Computed values

| Formula | System | Method | Remark | Result |
|---|---|---|---|---|
| Ti at the coincidence interface of Mo(110) with TiN(001) | one solute atom per 0.84 nm², matched at 12:10 surface cells, rotated by 26.2°, TiN strained by -1.9% and -4.1% | DFT (r2SCAN) | not checked against measurements; an idealized interface, with no sites tried inside the TiN | min E<sub>seg</sub> vs. substitutional solute in bulk Mo (E<sub>seg</sub> < 0: segregation favored) -0.09 eV |
| gaseous SiI2 | name: diiodosilylene | binary-encounter-Bethe (BEB) theory on Hartree-Fock orbitals with an ωB97M-V threshold | not checked against measurements | peak electron-impact total ionization cross section (TICS) 14.1 Å²; electron energy E<sub>max</sub> at peak ionization cross section 52 eV |
| Be–Sb pair (neutral atoms, isolated) | spin treatment: unrestricted, state: lowest found | scalar-relativistic r2SCAN | - | expectation value of the S² operator with the atoms 0.9 Å apart 0.76; expectation value of the S² operator with the atoms 1 Å apart 0.76; expectation value of the S² operator with the atoms 1.1 Å apart 0.77; expectation value of the S² operator with the atoms 1.2 Å apart 0.77; expectation value of the S² operator with the atoms 1.3 Å apart 0.77; expectation value of the S² operator with the atoms 1.4 Å apart 0.77 |
| amorphous SiO<sub>2</sub> with 4.1×10¹⁴ OH/cm² | reaction APTES → C9H22NO3Si* + H* (by N-H scission, opening one of the surface's Si-O bonds; APTES = (3-aminopropyl)triethoxysilane), in-plane cell area 1.45 nm² | HSE06-D3(BJ)//r2SCAN+rVV10 | r2SCAN+rVV10 missed its lab check on barriers; a lower path may exist; one patch of a glass that a learned potential made; the slab has a lower form | surface reaction barrier starting from the adsorbed state 1.21 eV; transition-state energy relative to the separated reactants -0.61 eV |
| gaseous AsH2(OSiMe3)⁻ | doublet, anion of: (trimethylsiloxy)arsine | ωB97X-D3(BJ) | - | central atom–ligand distance d(As–H) 1.519 Å; distance between the arsenic and oxygen atoms 2.459 Å; H-As-H bond angle 93 deg; H-As-O bond angle (min.) 81 deg; ∠(H–As–O)_max 84 deg |
| bare TiN(100) surface | (1-ethyl-1,4-cyclohexadiene)(ethylbenzene)ruthenium adsorbed on a full inhibitor layer of acetic acid (bound by AcOH → C2H3O2* + ½ H2; 5.6 per nm²), less one molecule per cell,, in-plane cell area 1.78 nm² | r2SCAN+rVV10 | - | minimum H(molecule)–Ti(surface) distance 3.02 Å; h(Ru) of the precursor above the uppermost heavy atom of the unperturbed layer 1.7 Å; total Bader charge of the adsorbed molecule 0.01 e |
| beta-trisilicon tetranitride | complex of a silicon antisite on the nitrogen site and an oxygen interstitial (Si<sub>N</sub>–O<sub>i</sub>), -3 charge state, on the nitrogen site with 3 silicon neighbors between 1.73 and 1.74 Å | DFT (r2SCAN) | such values missed their lab check; the frozen core may make Si's shifts 10 to 20% too large | Si 2p initial-state CLS (binding-energy scale, perfect-crystal reference) of one atom at a distance of 1.4 Å from the defect centre -5.68 eV; initial-state Si 2p BE shift vs. pristine bulk (one atom at 1.6 Å from the defect center, lower-valued of 2 distinct environments there) -2.14 eV; initial-state Si 2p core-level shift (CLS, binding-energy scale) from pristine bulk for one atom in the shell 1.6 Å from the defect center, higher in value of the shell's 2 site classes -2.03 eV; Si 2p initial-state CLS (binding-energy scale, perfect-crystal reference) of one atom at a distance of 2.0 Å from the defect centre -2.36 eV; Si 2p initial-state CLS (binding-energy scale, perfect-crystal reference) of one atom at a distance of 3.0 Å from the defect centre -1.29 eV; Si 2p initial-state CLS (binding-energy scale, perfect-crystal reference) of one atom at a distance of 3.2 Å from the defect centre -1.42 eV |
| hydrogen interstitial (H_i) in a-InGaZnO<sub>4</sub> quenched at a rate of 270 K/ps | - | DD-PBE0 | a learned potential made the glass; not checked against measurements; some of its traps are shallow in r2SCAN, and may ionise in a larger cell | sample-to-sample standard deviation of the +1/-1 charge-state transition level, between the ground-state sites of each charge 0.25 eV |